Al4MgS7 (Pmn2_1) was studied in HSE06, where its computed band gap equals 4.06 eV.
Within r²SCAN, Ag2Ca2Si (Immm) is found to have an ε_2^inter(0.5 eV) of 20, an ε_2^inter(0.75 eV) of 20, an ε_2^inter(1 eV) of 19, an ε_2^inter(1.25 eV) of 25, an ε_2^inter(1.5 eV) of 35 and an ε_2^inter(2 eV) of 23.
Within r2SCAN+U+rVV10, Mn2NiTl2O6 (R-3) is found to have a valence band edge splitting ΔE_v between spin channels of 0.08 eV and a width of the fully spin-polarized energy window above the CBM of 0.36 eV.
Cs3PCl7 (P4/mbm) was studied in r2SCAN+rVV10, where its energy separation to the next valence band of the same spin equals 0.00 eV.
BiAcOS2 (P4/nmm) was studied in r²SCAN, where its hole effective mass in the ab plane equals 0.70 m_0 and its effective mass of holes in the c direction equals 23 m_0.
Within r²SCAN, Ga2MgCa2 (C2/m) is found to have a shortest Ga–Ga bond length of 2.54 angstrom, a closest Mg–Ga contact distance of 2.76 angstrom and a closest Ca–Ga contact distance of 3.16 angstrom.
Within r²SCAN, Ga4Mg4Ba5 (I4/m) is found to have a mean atoms-in-molecules (AIM) basin volume for Ba of 34.4 Å3, a mean atoms-in-molecules (AIM) basin volume for Mg of 12.3 Å3 and a mean atoms-in-molecules (AIM) basin volume for Ga of 48.2 Å3.
ZrMg2 (Cmcm) was studied in r²SCAN, where its shortest Zr–Zr bond length equals 3.08 angstrom and its shortest Mg–Mg bond length equals 3.09 angstrom.
Within r²SCAN, Al3GaO6 (R-3) is found to have a conduction-band effective mass of 0.40 m_0.
Within r2SCAN+rVV10 shifted to the HSE06 gap, Cu3Te2O6F2 (C2/m) is found to have an energy at which direct absorption first reaches 1 per micrometre of 3.21 eV, a computed absorption edge offset above E_g of 0.07 eV, an energy at which direct absorption first reaches 10 per micrometre of 3.33 eV, an absorption coefficient at 589 nm from direct transitions of 0.00 per μm and a η_max of an ideal 0.5 μm thick solar cell (direct transitions only) of 2.6 %.
IrCo2Nb (Cmcm) was studied in r²SCAN, where its elastic shear modulus equals 120 GPa, its E-modulus equals 303 GPa, its negative ratio of transverse to axial strain equals 0.27, its mass per unit volume equals 12.7 g/cm³, its bulk modulus of elasticity equals 218 GPa and its Ranganathan–Ostoja-Starzewski anisotropy index equals 0.14.
Fe2NiCsCl8 (C2/m) was studied in r2SCAN+U+rVV10, where its average Bader charge of Cs equals 0.89 e, its average Bader charge of Ni equals 1.19 e, its average Bader charge of Fe equals 1.49 e and its average Bader charge of Cl equals -0.63 e.
CuSeO4 (Pnma) was studied in r²SCAN, where its energy separation to the next valence band of the same spin equals 0.00 eV.
Within r2SCAN+rVV10, TlSb2Cl7 (P-1) is found to have a mean atomic volume of 29.0 A^3/atom.
Within r²SCAN, Ir3Mg3Si8 (F-43m) is found to have an enthalpy of formation of -0.48 eV/atom.
Ni2PtAu (Pmmm) was studied in r²SCAN, where its g(E_F) equals 0.91 per eV per atom.
GaZn5Ni6 (P2/m) was studied in r²SCAN, where its g(E_F) equals 0.29 per eV per atom.
Ga2InCoO6 (C2/c) was studied in r2SCAN+U shifted to the HSE06 gap, where its n(589 nm) at 20° from the a axis equals 1.99, its refractive index at 589 nm in a direction 14° from the b axis equals 2.00 and its principal index of refraction at λ = 589 nm with vibration direction 25° from c equals 2.25.
Within HSE06, La4N2Se3 (Pnma) is found to have a computed smallest direct gap of 2.44 eV and a computed E_g (with SOC) of 2.32 eV.
Within r²SCAN, UFeNaN3 (P2_1/m) is found to have an energy separation to the next valence band of the same spin of 0.49 eV.
Within r²SCAN, RbCoOsP2 (I-4m2) is found to have a 3p orbital population per P atom (occupied states) of 3.7 and a band center ε_3p − E_F of occupied P states of -4.11 eV.
Within r²SCAN, Y3Ru2Cu (P4/mmm) is found to have a Drude plasma frequency of 4.61 eV, a √⟨v_F²⟩ of 5.59 ×10⁵ m/s, a resistivity–mean free path product (ρλ) of 13.9 ×10⁻¹⁶ Ω m², a lowest plasma frequency ω_p of 4.07 eV, a maximum Drude plasma frequency of 5.54 eV and a product of resistivity and electron mean free path along the most favourable axis of 10.1 ×10⁻¹⁶ Ω m².
Within r2SCAN+rVV10, InBa2Li4Sb3 (P-4m2) is found to have a closest Li–Sb contact distance of 2.70 angstrom, a closest Li–In contact distance of 2.86 angstrom and a closest Ba–Sb contact distance of 3.57 angstrom.
EuZrSe3 (Pnma) was studied in r²SCAN, where its closest Zr–Se contact distance equals 2.60 angstrom and its closest Eu–Se contact distance equals 3.10 angstrom.